AsNb3P3Ta (Cm, monoclinic) by r²SCAN+SOC -> electronic density of states near the Fermi level (within about 0.4 eV) 0.208 states/eV per atom
IrRuSe4 (P21/c, monoclinic) by SCAN (remark: doubtful) -> electronic density of states near the Fermi level (within about 0.4 eV) 0.469 states/eV per atom
Be2Li (Fd-3m), neutral Be vacancy, 48-atom cell by PW91 -> electronic density of states near the Fermi level (within about 0.4 eV) 0.271 states/eV per atom
MnP-type nickel monosilicide, Ga_Si, biaxial ε_∥ = -0.5% on (001), 12.5% Ga by LDA -> electronic density of states near the Fermi level (within about 0.4 eV) 0.248 states/eV per atom
Ag2CdMg (Fm-3m, cubic), Cd_Mg×, calculated in a cell of 32 atoms by RPBE -> electronic density of states near the Fermi level (within about 0.4 eV) 0.274 states/eV per atom
AsBaBiPd2 (P4mm, tetragonal) by TPSS -> electronic density of states near the Fermi level (within about 0.4 eV) 0.588 states/eV per atom
C3Ge3Si5Sn (Pm, monoclinic), Al_Si (site 3 of 5), Al doping level: 20% by PBE (remark: doubtful: the average over energy may be far from the value at the Fermi level itself, and can even change the other way) -> electronic density of states near the Fermi level (within about 0.4 eV) 0.103 states/eV per atom
scandium nitride (I4/mmm, tetragonal), V_N×, 32-atom supercell at +1.6% (001) epitaxial strain by PBEsol -> electronic density of states near the Fermi level (within about 0.4 eV) 0.152 states/eV per atom
silicon carbide (Imm2, orthorhombic), V_C× (site 3 of 3), calculated in a cell of 30 atoms by PBE -> electronic density of states near the Fermi level (within about 0.4 eV) 0.130 states/eV per atom
AsIn2N (R3m, rhombohedral), Sn_In (3-fold site), Sn doping level: 12.5% by LDA -> electronic density of states near the Fermi level (within about 0.4 eV) 0.234 states/eV per atom
alpha-NiS (P63/mmc), Au substituting for Ni, 16.7% Au by revTPSS -> electronic density of states near the Fermi level (within about 0.4 eV) 0.692 states/eV per atom
MnP4Rh (P2/m, monoclinic), O_i×, calculated in a cell of 24 atoms by PBE (remark: doubtful) -> electronic density of states near the Fermi level (within about 0.4 eV) 0.344 states/eV per atom